Simulation summary

We ran r2SCAN meta-GGA on WO(P₂O₇) in Pnma and found that its electron effective mass along the b axis is 0.48 m0.

When ordered Rb₀.₅Li₀.₅PuBr₄ in P2/m is calculated with r2SCAN+rVV10, the magnetic moment is 0.83 μ_B/atom.